[r2SCAN] NbRuO4 [No. 109]: E_form = -2.12 eV per atom